Simulation summary

* 3C-silicon carbide: revPBE+D3 computed least direct gap 4.57 eV; vs experimental value: smallest direct gap = 6.0 eV (3C, 298 K)